Simulation summary

Calculations on Mo$_{3}$Nb$_{5}$ (space group P4/mmm, no. 123) with r2SCAN yield a shortest Nb–Mo bond length of 2.76 Å.
With r2SCAN, we obtain for GaNb$_{5}$Si$_{2}$ (space group I4/mcm, no. 140) a Nb 4d PDOS at E$_{F}$ (states/eV/Nb atom) of 0.87, a Ga 4s PDOS at E$_{F}$ (states/eV/Ga atom) of 0.018, a Ga 4p PDOS at E$_{F}$ (states/eV/Ga atom) of 0.17 and a Si 3p PDOS at E$_{F}$ (states/eV/Si atom) of 0.12.
Calculations on ZnAgPd$_{3}$ (space group C2/m, no. 12) with r2SCAN yield an unscreened free-electron (Drude) plasma energy of 5.59 eV, a smallest principal value of unscreened ħω_p of 4.49 eV, a plasmonic quality factor −ε$_{1}$/ε$_{2}$ at 633 nm of 0.40, a solar absorptivity of the opaque material of 36 %, a visible light transmittance of a 10 nm film of 28 % and an energy width ΔE of the hyperbolic window of 0.00 eV.
With r2SCAN, we obtain for Pd$_{3}$Ca$_{2}$Sb$_{4}$ (space group I4/mmm, no. 139) a Bader partial charge averaged over Ca sites of 1.45 e, a Bader partial charge averaged over Pd sites of -0.65 e and a Bader partial charge averaged over Sb sites of -0.23 e.